Calculated properties

BaGaZn₃ [I4mm] by GGA-PBEsol → density of states within about 0.2 eV of the Fermi energy 0.592 states/eV per atom, G_VRH 24.69 GPa, isotropic Young's modulus in the Voigt–Reuss–Hill (VRH) scheme 64.15 GPa, elastic stiffness constant C11 104.1 GPa, elastic stiffness constant C12 12.58 GPa, elastic stiffness constant C13 43.80 GPa
(110)-oriented MoRuVW surface [F4̄3m], 8.7 Å film by MS1 → density of states within about 0.2 eV of the Fermi energy 0.838 states/eV per atom
(100)-oriented InLi₂SbSe₄ surface [I4̄m2], 11.1 Å film by GGA-PBEsol → density of states within about 0.2 eV of the Fermi energy 0.049 states/eV per atom
(001)-oriented CrW surface [P4/nmm], 18.0 Å film by GGA-PBEsol → density of states within about 0.2 eV of the Fermi energy 0.907 states/eV per atom
(100)-oriented Au₂BaGaMg surface [I4̄m2], 6.6 Å film by GGA-PBEsol (remark: doubtful) → density of states within about 0.2 eV of the Fermi energy 0.461 states/eV per atom
vanadyl molybdate (VMoO₅) [Cm], (010) face, 9.3 Å film by BLYP → density of states within about 0.2 eV of the Fermi energy 0.351 states/eV per atom
(010)-oriented Mo₃V surface [Immm], 4.4 Å film by DFT-LDA → density of states within about 0.2 eV of the Fermi energy 1.338 states/eV per atom
AgAuScY [P4mm] by TM → density of states within about 0.2 eV of the Fermi energy 0.746 states/eV per atom, mean carrier speed at the Fermi energy 4.329 10⁵ m/s
(110)-oriented PdTa₅ surface [P4/mmm], 9.3 Å film by HISS+SOC → density of states within about 0.2 eV of the Fermi energy 0.735 states/eV per atom
O₂TeU₂ [I4/mmm] by MS-B86bl (remark: doubtful) → density of states within about 0.2 eV of the Fermi energy 1.651 states/eV per atom, spin polarization near EF 98.78 %
Pd8AuSn2 [C2/m], (001) surface, 12.1 Å film by GGA-PBEsol → density of states within about 0.2 eV of the Fermi energy 0.635 states/eV per atom
Ca₆IrSr₂ [Fm3̄m] by SG4 (remark: doubtful) → density of states within about 0.2 eV of the Fermi energy 0.718 states/eV per atom
Cu₃Pt [I4/mmm] by rev-vdW-DF2 → density of states within about 0.2 eV of the Fermi energy 0.274 states/eV per atom
(112̄0)-oriented Co₄CuNi surface [P3m1], 4.9 Å film by GGA-PBEsol → density of states within about 0.2 eV of the Fermi energy 1.230 states/eV per atom, spin polarization near EF -72.36 %, highest spin magnetic moment among all atomic sites 1.908 Bohr magnetons
PdAg3 [P63/mmc], (10-10) surface, 9.8 Å film by HSE (remark: doubtful) → density of states within about 0.2 eV of the Fermi energy 0.276 states/eV per atom
(001)-oriented La₂Ni₃Si₂ surface [C2/m], 5.9 Å film by HSE → density of states within about 0.2 eV of the Fermi energy 0.396 states/eV per atom